Computed values

With optB88-vdW//r2SCAN+rVV10, we obtain for the reaction [C4H7O]* + Hf(NMe2)4 → NMe2* + [C4H7O]Hf(NMe2)3* (Hf(NMe2)4 = tetrakis(dimethylamido)hafnium) at a full inhibitor layer of butanal (bound by butanal → C4H7O* + ½ H2; 3.8 per nm²) on bare Ru(0001) surface (1.57 nm² cell) (remark: not checked against measurements) a reaction energy with the products still adsorbed, referenced to the separated reactants of -0.34 eV.
Calculations on the reaction MoO2Cl2 → MoO2Cl* + Cl* at a full inhibitor layer of trimethoxy(propyl)silane (bound by Si(nPr)(OMe)3 → SiC5H13O2* + CH2O* + ½ H2; 2.0 per nm²), less one molecule per cell, on bare Mo(110) surface (1.54 nm² cell) with r2SCAN+rVV10 (remark: not checked against measurements) yield a reaction energy with the products still adsorbed, referenced to the separated reactants of -5.64 eV.